When HfO2, orthorhombic Pbca, antipolar, V_O site fraction 3.12%, uncompensated (in its most stable orientation for a coherent match to the (001) plane of the polar polymorph under +2% biaxial strain, Hf32O62 supercell) is calculated with PBEsol (remark: not checked against measurements), the film energy relative to the polar orthorhombic phase (Pca2_1) film is -21.9 meV per formula unit.
When the reaction Ge-O-H* + ZnEt2 → Ge-O-ZnEt* + C2H6 (next cycle's ligand exchange; following O-H* + GeCl4 → O-GeCl3* + HCl and then O-GeCl3* + H2O → O-GeCl2(OH)* + HCl and then O-GeCl2(OH)* + H2O → O-GeCl(OH)2* + HCl and then O-GeCl(OH)2* + H2O → O-Ge(OH)3* + HCl; the grafted Ge is bonded to one O of the surface) on α-cristobalite SiO2(101) with a single-silanol density of 4.9 nm⁻² (1.63 nm² supercell) is calculated with transition-state theory on HSE06-D3(BJ)//r²SCAN+rVV10 with a CCSD(T) cluster correction (remark: r2SCAN+rVV10 missed its lab check on barriers), the log10(kf/s⁻¹) at 300 °C starting from the adsorbed pre-reaction complex is 6.3 and the log10(kf/s⁻¹) at 400 °C starting from the adsorbed pre-reaction complex is 7.2.
We ran r2SCAN on Ti migration by the interstitial mechanism in Ta2C [P-3m1] and found that its net Bader charge of the Ti atom in the transition state is 0.25 e, its magnetic moment of Ti at the transition state is 0 μB, its relaxation volume ΔV_rel at the transition state is 19.7 Å3, its nearest titanium-tantalum distance at the transition state is 2.02 angstrom and its nearest titanium-carbon distance at the transition state is 2.22 angstrom.
We ran PBEsol ΔSCF on r²SCAN+rVV10 geometries on a C atom (bonded to H, 2 C and Ru; C-C 1.44 to 1.48 Å, C-Ru 2.14 Å; one of 2 alike) of intact adsorbed Ru(EtCp)2 on clean Pd(111) (at a coverage of 0.95/nm²) (remark: not checked against measurements; partly dissociated, with a bond stretched by over 18%) and found that its core-level C 1s binding-energy shift (relative to C bonded to H, 2 C and Ru in gaseous Ru(EtCp)2, a mean over 2 such atoms, after adding the adsorbate-free surface's work function) is -0.51 eV.